At the HSE06 on r2SCAN geometries level, an O atom (bonded to 2 In and 1 Ga at 1.86 to 2.17 Å) in amorphous InGaZnO4 (cooled at 3 K/ps) (defect-free, quenched sample 8) (remark: such values missed their lab check; a learned potential made the glass) shows a ¹⁷O quadrupole coupling constant (C_Q) of 5.68 MHz. At the r2SCAN meta-GGA level, an O atom (bonded to 2 In and 1 Ga; 2.80 Å from the defect) at an O vacancy holding two H (charge 0; as two H on metals; the missing O was bonded to 1 In and 2 Ga; nearest metals Ga at 1.8 Å, In at 2.2 Å, Ga at 2.5 Å, Ga at 2.9 Å and Ga at 3.5 Å) in a-InGaO (In:Ga = 3:1) (remark: such values missed their lab check; a learned potential made the glass) shows a ¹⁷O quadrupole coupling constant (C_Q) of 4.44 MHz and a quadrupolar asymmetry parameter η_Q of 0.31. At the r2SCAN meta-GGA level, an O atom (bonded to 1 In, 2 Ga and 1 Zn; 3.35 Å from the defect) at an O vacancy (charge 0; the missing O was bonded to 1 In, 2 Ga and 1 Zn; nearest metals Ga at 1.6 Å, In at 1.7 Å, Ga at 2.1 Å, Zn at 2.5 Å and Zn at 3.6 Å) in amorphous multicomponent oxide with In, Ga and Zn cations in a mole ratio of 1:2:1 (remark: such values missed their lab check; a learned potential made the glass; the sign means little, as η is near 1) shows a ¹⁷O quadrupole coupling constant (C_Q) of -1.91 MHz and a quadrupolar asymmetry parameter η_Q of 0.91. At the r2SCAN meta-GGA level, an O atom (bonded to 1 In and 3 Zn at 1.88 to 2.26 Å) in amorphous In-Ga-Zn oxide (In:Ga:Zn = 5:1:6) (defect-free, quenched sample 1) (remark: such values missed their lab check; a learned potential made the glass) shows a ¹⁷O quadrupole coupling constant (C_Q) of -2.28 MHz and a quadrupolar asymmetry parameter η_Q of 0.58. According to r2SCAN meta-GGA, an O atom (bonded to 1 Ga and 2 Zn; to 1 Ga and 3 Zn without the defect; 2.73 Å from the defect) at an O vacancy holding one H (charge +1; as H on metal; the missing O was bonded to 1 Ga and 2 Zn; nearest metals Zn at 1.7 Å, Zn at 1.8 Å, Ga at 2.6 Å, Zn at 3.1 Å and Ga at 3.2 Å) in amorphous multicomponent oxide with In, Ga and Zn cations in a mole ratio of 1:1:2 (remark: such values missed their lab check; a learned potential made the glass) has a ¹⁷O quadrupole coupling constant (C_Q) of -2.99 MHz and a quadrupolar asymmetry parameter η_Q of 0.77. According to r2SCAN meta-GGA, an O atom (bonded to 3 In; to 4 In without the defect; 2.15 Å from the defect) at an O vacancy (charge +2; the missing O was bonded to 4 In; nearest metals In at 2.1 Å, In at 2.3 Å, In at 2.3 Å, In at 2.6 Å and Zn at 3.0 Å) in a-InZnO (In:Zn = 1:1) (remark: such values missed their lab check; a learned potential made the glass) has a ¹⁷O quadrupole coupling constant (C_Q) of 4.22 MHz and a quadrupolar asymmetry parameter η_Q of 0.44. At the LAK on r2SCAN geometries level, an O atom (bonded to 1 In, 1 Ga and 1 Zn; 2.03 Å from the defect) at interstitial H (charge -1; as a hydroxyl; nearest metals Zn at 2.5 Å, In at 2.7 Å, Zn at 2.7 Å, In at 3.0 Å and Ga at 3.1 Å) in amorphous In-Ga-Zn oxide (In:Ga:Zn = 2:2:1) (remark: such values missed their lab check; a learned potential made the glass; metals trap two of the electrons, and in HSE06 such forms are almost never as stable as charge +1) shows a ¹⁷O quadrupole coupling constant (C_Q) of 3.99 MHz. According to r2SCAN meta-GGA, an O atom (bonded to 4 In; 2.74 Å from the defect) (the higher in coupling of 2 such) at an O vacancy holding one H (charge +1; as H on metal; the missing O was bonded to 4 In; nearest metals In at 2.2 Å, In at 2.2 Å, In at 2.3 Å, In at 2.3 Å and In at 3.4 Å) in amorphous multicomponent oxide with In, Ga and Zn cations in a mole ratio of 10:1:1 (remark: such values missed their lab check; a learned potential made the glass) has a ¹⁷O quadrupole coupling constant (C_Q) of 2.93 MHz and a quadrupolar asymmetry parameter η_Q of 0.73. At the r2SCAN meta-GGA level, an O atom (bonded to 3 In and 1 Ga; 3.79 Å from the defect) at an O vacancy (charge +2; the missing O was bonded to 3 In and 1 Zn; nearest metals Zn at 1.9 Å, In at 1.9 Å, In at 2.6 Å, In at 2.9 Å and In at 3.0 Å) in amorphous multicomponent oxide with In, Ga and Zn cations in a mole ratio of 3:1:2 (remark: such values missed their lab check; a learned potential made the glass) shows a ¹⁷O quadrupole coupling constant (C_Q) of 4.11 MHz and a quadrupolar asymmetry parameter η_Q of 0.34. At the r2SCAN meta-GGA level, an O atom (bonded to 3 Ga; 3.05 Å from the defect) at interstitial H (charge +1; as a hydroxyl; nearest metals Ga at 2.5 Å, Ga at 2.6 Å, Ga at 2.6 Å, Ga at 3.2 Å and Ga at 3.3 Å) in amorphous Ga₂O₃ (remark: such values missed their lab check; a learned potential made the glass) shows a ¹⁷O quadrupole coupling constant (C_Q) of 4.71 MHz and a quadrupolar asymmetry parameter η_Q of 0.19. According to r2SCAN meta-GGA, an O atom (bonded to 3 Ga; 3.89 Å from the defect) at interstitial H (charge +1; as a hydroxyl; nearest metals Ga at 2.3 Å, Ga at 2.4 Å, Zn at 2.4 Å, Ga at 2.7 Å and Ga at 2.8 Å) in a-GaZnO (Ga:Zn = 5:1) (remark: such values missed their lab check; a learned potential made the glass) has a ¹⁷O quadrupole coupling constant (C_Q) of 6.06 MHz and a quadrupolar asymmetry parameter η_Q of 0.55. At the HSE06 on r2SCAN geometries level, an O atom (bonded to 4 Zn; 3.54 Å from the defect) at an O vacancy (charge 0; the missing O was bonded to 1 In and 3 Zn; nearest metals Zn at 1.8 Å, Zn at 1.8 Å, Zn at 1.8 Å, In at 2.2 Å and Zn at 3.1 Å) in a-InZnO (In:Zn = 1:3) (remark: such values missed their lab check; a learned potential made the glass; includes a lasting rearrangement of the glass) shows a ¹⁷O quadrupole coupling constant (C_Q) of 2.06 MHz.